First-principles data

formula	theory	remark	result
L12 NbIr3(111) grown on hexagonal WSe2(0001)	r²SCAN+rVV10	this method failed a lab check: work of separation	work of separation 1.31 J/m^2
orthorhombic MoO3(100) grown on cubic BP(110)	r²SCAN+rVV10	-	work of separation 1.01 J/m^2; shortest interatomic distance across the interface 1.38 Å; interfacial dipole energy 1.06 eV